formula	method	result
Ga for Si in plane 4 (site 1, with 1 Ge and 3 Si as neighbours) at a contact of amorphous Ti0.50(Si,Ge)0.50 on Si0.5Ge0.5, sample 3	r2SCAN (VASP, relaxed)	segregation energy with respect to a bulk site -0.0795 eV; electron barrier height shift 0.594 eV; change in volume relative to the undoped structure -2.65 Å³
sample 10 of silicon contacted by amorphous Ti0.50Si0.50 with the Si atom at site 3 of plane 1 (adjacent to 2 Ti and 3 Si) replaced by Al	r2SCAN (VASP, relaxed)	segregation energy with respect to a bulk site -1.04 eV; electron barrier height shift 0.155 eV; change in volume relative to the undoped structure 3.71 Å³
N hopping along Si⁰-Ge(for Si³⁺)-S(for O) at a rough Si(001)/SiO2 interface (entry 19: Si-Si 2.35 Å, Si-O-Si 140°)	hybrid DFT (HSE06)	formation energy E_f relative to the atom in bulk crystalline Si -0.732 eV; Em 2.19 eV
(510) Σ13 coincidence-site-lattice boundary of copper with an interstitial sulfur atom in hole 1	DFT (r2SCAN)	per-defect segregation energy -0.731 eV; GB expansion eGB 0.733 angstrom; area-specific resistance (ASR) 0.4698 fΩ m²
pathway for BF insertion into the H3Si-SiH3 bond	OrbMol (a learned potential, on PBE0 structures)	ΔEr -140.24 kJ mol⁻¹; singlet-to-triplet excitation energy of the inserting species 262.59 kJ mol⁻¹
sample 2 of the junction between Si0.5Ge0.5 and amorphous Ti0.33(Si,Ge)0.67 with Se in place of Ge (atomic layer 1, site 3, first coordination shell: 1 Ti, 2 Ge, 1 Si)	r2SCAN (our DFT code, unrelaxed)	segregation energy with respect to a bulk site -1.62 eV; electron barrier height shift -0.609 eV
Si hopping along O-Si⁴⁺-S(for O) at a Si(001)/SiO2 interface, model A (around 32: Si-O-Si 167° and 165°) at -5.0% strain	hybrid DFT (HSE06)	formation energy E_f relative to the atom in bulk crystalline Si 4.63 eV; Em 0.0416 eV
a (10-11) grain boundary in Ru with C in hole 1 and O for its roomy atom	PET-MAD (a learned potential)	per-defect segregation energy -0.144 eV; grain boundary formation energy 0.0489 J/m²; GB expansion eGB 1.47 angstrom